DFT results

formula, case, functional, remark, electronic energy of the doublet relative to the quartet [eV]
gaseous Nb(OMe)2, name: dimethoxoniobium, PBE0-D3(BJ)//ωB97X-D3(BJ), "the doublet is spin-contaminated, so the true gap may differ much", 0.56